With r2SCAN, we obtain for AgCNS [C2/c, No. 15] (remark: doubtful: it relaxed to a cell whose proportions differ from the given one's by over 8%) a calculated E_g (direct) of 2.960 eV.
Calculations on Lu2AsBi [R-3m, No. 166] with OFR2 yield an electronic density of states near the Fermi level (within about 0.2 eV) of 0.157 states/eV per atom and an average electron speed at the Fermi level of 6.937 10⁵ m/s.
Calculations on BaYF5 [P4/mmm, No. 123] with r2SCAN yield an ε_s of 11.9.
With SevenNet-0+D3(BJ) (machine-learned potential), we obtain for W4Se3S3Te2 [P1] an atomic volume of 20.3 Å³/atom.